When a (0001) film of GaAlO3 (about 9 Å thick) is calculated with DFT-PBE, the CBM depth below vacuum is 3.08 eV.

Measurements on MgO (Fm-3m) find an electron affinity of 1 eV. We ran DFT-PBE on the (110) surface of MgO (space group F-43m) (9.6 Å film) and found that its CBM depth below vacuum is 2.48 eV.

We ran HSE06@PBE on a sheet of ordered InSe0.75S0.25 (remark: doubtful) and found that its CBM depth below vacuum is 3.94 eV.

Measurements on AlN (wurtzite, P63mc) find an electron affinity of 1.9 eV (298 K). We ran PBE+D3 on the (110) face of aluminum nitride (AlN) (space group F-43m, no. 216) (slab thickness = 9.3 Å) and found that its CBM depth below vacuum is 2.95 eV.

When ZrO2 (phase not stated) is measured, the electron affinity is 2.5 eV. We ran DFT-PBEsol on the (100) face of baddeleyite (ZrO2) (slab thickness = 5.1 Å) and found that its CBM depth below vacuum is 4.00 eV.

We ran DFT-PBEsol on a (010) film of Y3Sc2InN6 (about 7 Å thick ({110} on the underlying tetragonal axes)) and found that its CBM depth below vacuum is 2.65 eV.

We ran PBE0@PBE on the (010) surface of SiGe2N4 (space group P21/m) (6.0 Å film) and found that its CBM depth below vacuum is 4.10 eV.

When C (graphene, P6/mmm) is measured, the electron affinity is 4.6 eV (monolayer). We ran rev-vdW-DF2 on a sheet of C (space group R-3m, no. 166) (layer count 5) and found that its CBM depth below vacuum is 4.46 eV.

Experiment gives BN (cubic, F-43m) an electron affinity of -0.3 eV. When the w-BN(10-10) surface (space group P63mc, no. 186) (slab thickness = 4.4 Å) is calculated with DFT-PBEsol, the CBM depth below vacuum is 1.36 eV.

We ran revTPSS on the GeSi2N4(010) surface (space group P21/m, no. 11) (slab thickness = 7.4 Å) and found that its CBM depth below vacuum is 4.61 eV.

We ran PBE+D3(BJ) on the B3 MgSe(110) surface (slab thickness = 10.5 Å) and found that its CBM depth below vacuum is 3.46 eV.

We ran hybrid DFT (HSE06) on the ordered Sn0.5Si0.5(100) surface (space group Pmma, no. 51) (H-terminated 10.5 Å slab) and found that its CBM depth below vacuum is 3.39 eV.

Experiment gives the (110) surface of AlSb (F-43m) an electron affinity of 3.65 eV (single crystal, (110) face, photoelectric threshold minus gap). When the (110) surface of AlSb (space group F-43m) (15.4 Å film) is calculated with DFT (r2SCAN), the CBM depth below vacuum is 4.24 eV.

When the zinc-blende Si0.5Ge0.5(110) surface (H-terminated 7.9 Å slab) is calculated with WC, the CBM depth below vacuum is 3.14 eV.

We ran PBE+D3(BJ) on a sheet of 6H-CdI2 (space group P3m1) (2 layers) and found that its CBM depth below vacuum is 3.93 eV.

We ran hybrid DFT (HSE06) on a (110) film of CsI (about 10 Å thick) and found that its CBM depth below vacuum is 1.39 eV.

We ran WC on the ordered Mg0.5Zn0.5O(11-20) surface (space group R3m, no. 160) (slab thickness = 6.5 Å) and found that its CBM depth below vacuum is 3.69 eV.

When the (100) surface of La4N3H3 (space group P2/m) (6.0 Å film) is calculated with DFT-PBE, the CBM depth below vacuum is 2.01 eV.

Experiment gives SnS2 (P-3m1) an electron affinity of 4.16 eV (single crystal, 300 K, slight surface contamination, possible band bending, XPS and IPES). We ran hybrid DFT (HSE06) on a sheet of 2H-SnS2 (space group P-3m1) (1 layer) and found that its CBM depth below vacuum is 4.96 eV.

We ran revPBE+D3(BJ) on the ordered CuIn0.5Ga0.5O2(10-10) surface (space group P-3m1, no. 164) (slab thickness = 10.9 Å) and found that its CBM depth below vacuum is 4.41 eV.

We ran DFT (LDA) on the monoclinic Ga2Se3(010) surface (slab thickness = 12.0 Å) and found that its CBM depth below vacuum is 4.41 eV.

Experimentally, TiO2 (rutile, P42/mnm) has an electron affinity of 4 eV (single crystal, derived from Au barrier height, assuming effective mass 9 m0, Au Schottky barrier). When the (100) face of rutile (TiO2) (slab thickness = 6.9 Å) is calculated with rSCAN, the CBM depth below vacuum is 5.71 eV.

As measured, SiO2 (amorphous) has an electron affinity of 0.9 eV (298 K). We ran DFT-PBE on the alpha-cristobalite SiO2(001) surface (slab thickness = 5.2 Å) and found that its CBM depth below vacuum is 4.10 eV.

We ran DFT (LDA) on a sheet of AlBN2 and found that its CBM depth below vacuum is 2.18 eV.